DFT results

GGA-PBEsol run on orthorhombic PdLa (space group Cmcm) (remark: without LO-TO splitting) finished: highest zone-center phonon frequency = 125 cm⁻¹